Calculated properties

| crystal | space group | system | theory | remark | result |
|---|---|---|---|---|---|
| sudovikovite (PtSe<sub>2</sub>) | - | substitutional Cd impurity at the Pt site (CdPt), substitution level 1/9 | r²SCAN+rVV10 | - | DOS within ~0.4 eV of E<sub>F</sub> 0.246 states/eV per atom |
| cubic Y<sub>2</sub>PdAg | Fm-3m, no. 225 | substitutional Pb impurity at the Ag site (PbAg), 25% Pb-doped | AM05 | - | DOS within ~0.4 eV of E<sub>F</sub> 0.754 states/eV per atom |
| tetragonal MgRh<sub>4</sub>In<sub>3</sub> | I4/mmm, no. 139 | neutral In on the Mg site (InMg), 32 atoms/cell | GGA-PBEsol | - | DOS within ~0.4 eV of E<sub>F</sub> 0.319 states/eV per atom |
| trigonal Zr<sub>3</sub>Rh<sub>2</sub>PdAl<sub>3</sub> | P31m, no. 157 | - | r²SCAN+SOC | - | DOS within ~0.4 eV of E<sub>F</sub> 0.450 states/eV per atom |
| cubic Hf<sub>3</sub>ZrN | Pm-3m, no. 221 | substitutional O impurity at the N site (ON), substitution level 1/8 | HISS | - | DOS within ~0.4 eV of E<sub>F</sub> 0.662 states/eV per atom |
| Pt2Si | I4/mmm | - | WC | doubtful | DOS within ~0.4 eV of E<sub>F</sub> 0.276 states/eV per atom |
| trigonal PdPtSb<sub>2</sub> | P-3m1, no. 164 | substitutional Si impurity at the Sb site (SiSb), substitution level 1/18 | HSE06 | - | DOS within ~0.4 eV of E<sub>F</sub> 0.350 states/eV per atom |
| monoclinic Cu | C2/m, no. 12 | Pt substitutional (PtCu) (site 1 of 2), substitution level 1/27 | r²SCAN+rVV10 | - | DOS within ~0.4 eV of E<sub>F</sub> 0.272 states/eV per atom |
| trigonal Y<sub>4</sub>ZrSi<sub>3</sub> | P-31m, no. 162 | substitutional Hf impurity at the Zr site (HfZr), substitution level 1/4 | HSE06 | - | DOS within ~0.4 eV of E<sub>F</sub> 0.479 states/eV per atom |
| orthorhombic Si<sub>7</sub>C<sub>5</sub>Ge<sub>2</sub> | Imm2, no. 44 | neutral Si vacancy (VSi) (site 3 of 4), 28 atoms/cell | r²SCAN | - | DOS within ~0.4 eV of E<sub>F</sub> 0.141 states/eV per atom |
| rhombohedral K<sub>2</sub>FeRuO<sub>6</sub> | R3m, no. 160 | - | rSCAN | - | DOS within ~0.4 eV of E<sub>F</sub> 0.222 states/eV per atom; spin polarization near the Fermi level 7.06 %; maximum site-projected spin moment 1.699 μB |
| Mo3ReS7Te | Pm, monoclinic | - | LDA | - | DOS within ~0.4 eV of E<sub>F</sub> 0.307 states/eV per atom; maximum site-projected spin moment 0.001 μB |